DFT results

compound & space group & case & theory & remark & result & observed \\
\hline
Sc$_2$PCl$_3$ & P4/mmm, No. 123 & +1.5% axial strain in the [110] direction & revPBE & - & electronic DOS in a window of about ±0.2 eV centered on the Fermi energy 0.350 states/eV per atom; E$_{strain}$ 1.465 meV atom⁻¹; σ (uniaxial, tension positive) 1.377 GPa & - \\
YAsSe2Te2 & P-6m2 & - & r²SCAN & doubtful & electronic DOS in a window of about ±0.2 eV centered on the Fermi energy 0.605 states/eV per atom & - \\
PtGeSb$_2$TeSe$_4$ & Cm, No. 8 & - & r²SCAN & - & electronic DOS in a window of about ±0.2 eV centered on the Fermi energy 0.427 states/eV per atom & - \\
BaSrPb$_2$O$_6$ & P4/mmm, No. 123 & - & LDA & - & electronic DOS in a window of about ±0.2 eV centered on the Fermi energy 0.375 states/eV per atom & - \\
RuRhCo$_2$ & Cmmm, No. 65 & (001) in-plane biaxial strain of -0.8% & PBE & - & electronic DOS in a window of about ±0.2 eV centered on the Fermi energy 1.324 states/eV per atom; Fermi velocity averaged over the Fermi surface 3.632 10⁵ m/s; spin polarization near the Fermi level -0.95 %; max. atomic spin moment m$_s$ 0.897 μ_B & - \\
ZrNbO$_4$ & P-4m2, No. 115 & (001) in-plane biaxial strain of -0.75% & revTPSS & doubtful: the average over energy may be far from the value at the Fermi level itself, and can even change the other way & electronic DOS in a window of about ±0.2 eV centered on the Fermi energy 0.635 states/eV per atom & - \\
NbReS$_4$ & P-6m2, No. 187 & - & LDA & - & electronic DOS in a window of about ±0.2 eV centered on the Fermi energy 0.772 states/eV per atom; max. atomic spin moment m$_s$ 0.000 μ_B & - \\
MnPtNi$_6$ & Fm-3m, No. 225 & +1.5% axial strain in the [001] direction & PBE & - & electronic DOS in a window of about ±0.2 eV centered on the Fermi energy 1.175 states/eV per atom; max. atomic spin moment m$_s$ 3.390 μ_B & - \\
GaSb & P4/mmm, No. 123 & - & PBE+D3(BJ) & - & electronic DOS in a window of about ±0.2 eV centered on the Fermi energy 0.467 states/eV per atom; Fermi velocity averaged over the Fermi surface 10.66 10⁵ m/s & - \\
Cd$_3$S$_2$Se & I4/mmm, No. 139 & - & WC & doubtful & electronic DOS in a window of about ±0.2 eV centered on the Fermi energy 0.093 states/eV per atom & - \\
AgCu$_2$Sn & Fm-3m, No. 225 & +4.5% (111) biaxial strain, out-of-plane dimension fixed & LDA & - & electronic DOS in a window of about ±0.2 eV centered on the Fermi energy 0.253 states/eV per atom; Fermi velocity averaged over the Fermi surface 10.27 10⁵ m/s & - \\
ZrTiSi$_2$ & Cmmm, No. 65 & - & LAK & - & electronic DOS in a window of about ±0.2 eV centered on the Fermi energy 0.544 states/eV per atom & - \\
KWN$_2$F & P4/mmm, No. 123 & - & LDA & - & electronic DOS in a window of about ±0.2 eV centered on the Fermi energy 0.308 states/eV per atom & - \\
Ni4Si3Ge & Pm & +3% uniaxial strain along [100], other dimensions held & PBEsol & doubtful: the k-mesh, or the interpolation on it, may be too coarse & electronic DOS in a window of about ±0.2 eV centered on the Fermi energy 0.265 states/eV per atom & - \\
TaPtS4 & P2/m & - & PBEsol & - & electronic DOS in a window of about ±0.2 eV centered on the Fermi energy 0.551 states/eV per atom & - \\
Mn$_6$AuZnN$_2$ & P4/mmm, No. 123 & - & PBE & - & electronic DOS in a window of about ±0.2 eV centered on the Fermi energy 0.733 states/eV per atom; spin polarization near the Fermi level -7.72 %; max. atomic spin moment m$_s$ 2.643 μ_B & - \\
InAu$_2$BiSb$_2$ & R3m, No. 160 & - & PBE & - & electronic DOS in a window of about ±0.2 eV centered on the Fermi energy 0.448 states/eV per atom & - \\
ZrSnP$_2$I$_2$ & Pm, No. 6 & - & optB88-vdW & doubtful & electronic DOS in a window of about ±0.2 eV centered on the Fermi energy 0.339 states/eV per atom & - \\
WSiC$_2$ & R3m, No. 160 & - & PBE & - & electronic DOS in a window of about ±0.2 eV centered on the Fermi energy 0.409 states/eV per atom; Fermi velocity averaged over the Fermi surface 3.353 10⁵ m/s & - \\
Gd$_3$AlB & Pm-3m, No. 221 & same cell size and shape as Gd$_3$AlC & PBE & - & electronic DOS in a window of about ±0.2 eV centered on the Fermi energy 1.014 states/eV per atom; spin polarization near the Fermi level -62.26 %; max. atomic spin moment m$_s$ 6.850 μ_B & - \\
MnS & P6$_3$/mmc, No. 194 & - & PBEsol & - & electronic DOS in a window of about ±0.2 eV centered on the Fermi energy 0.382 states/eV per atom; Fermi velocity averaged over the Fermi surface 2.567 10⁵ m/s; VRH shear modulus G 67.99 GPa; VRH Young's modulus 137.7 GPa; max. atomic spin moment m$_s$ 2.837 μ_B; Poisson's ratio from the Hill-averaged bulk and shear moduli 0.012 & MnS (α, Fm-3m): ordered moment = 5 μB (for Mn, 4.2 K) \\
YNbSe$_4$ & P-6m2, No. 187 & - & PBE+D3(BJ) & - & electronic DOS in a window of about ±0.2 eV centered on the Fermi energy 1.140 states/eV per atom & - \\
TaNbN$_2$ & P-6m2, No. 187 & - & LAK & - & electronic DOS in a window of about ±0.2 eV centered on the Fermi energy 0.157 states/eV per atom; Fermi velocity averaged over the Fermi surface 4.208 10⁵ m/s & - \\
NbSSe & - & freestanding sheet, ε$_{biax}$ = +1% in plane & r²SCAN & - & electronic DOS in a window of about ±0.2 eV centered on the Fermi energy 0.950 states/eV per atom; E$_{strain}$ 2.621 meV atom⁻¹; mean normal membrane stress (tension positive) 1.342 N/m & - \\
Mn$_2$GaAl$_2$Si & P4mm, No. 99 & - & PBEsol & - & electronic DOS in a window of about ±0.2 eV centered on the Fermi energy 0.304 states/eV per atom; spin polarization near the Fermi level -1.33 %; max. atomic spin moment m$_s$ 1.904 μ_B & - \\
WC-type NbN & P-6m2, No. 187 & -1% axial strain in the [0001] direction & WC & - & electronic DOS in a window of about ±0.2 eV centered on the Fermi energy 0.126 states/eV per atom & - \\
NbWO$_4$ & P-6m2, No. 187 & (0001) in-plane biaxial strain of +1% & PBE+D3(BJ) & - & electronic DOS in a window of about ±0.2 eV centered on the Fermi energy 0.430 states/eV per atom; E$_{strain}$ 4.409 meV atom⁻¹; mean in-plane normal stress in the tension-positive convention 5.952 GPa & - \\
Fe7Co & P-6m2 & at 4 GPa & LDA+SOC & - & electronic DOS in a window of about ±0.2 eV centered on the Fermi energy 1.186 states/eV per atom & - \\
Ba$_2$TiTaO$_6$ & P4/mmm, No. 123 & - & PW91 & - & electronic DOS in a window of about ±0.2 eV centered on the Fermi energy 0.230 states/eV per atom & - \\
LiMgAuSn & F-43m & - & vdW-DF-cx & - & electronic DOS in a window of about ±0.2 eV centered on the Fermi energy 0.178 states/eV per atom; Fermi velocity averaged over the Fermi surface 8.380 10⁵ m/s; VRH shear modulus G 17.71 GPa; VRH Young's modulus 48.79 GPa; C$_{11}$ 71.75 GPa; C$_{12}$ 63.89 GPa & - \\
Ag$_3$CuIn$_4$ & Pmm2, No. 25 & - & r²SCAN & - & electronic DOS in a window of about ±0.2 eV centered on the Fermi energy 0.324 states/eV per atom & - \\
hexagonal close-packed Re & - & under 15 GPa pressure & LDA & - & electronic DOS in a window of about ±0.2 eV centered on the Fermi energy 0.803 states/eV per atom; Fermi velocity averaged over the Fermi surface 5.996 10⁵ m/s & - \\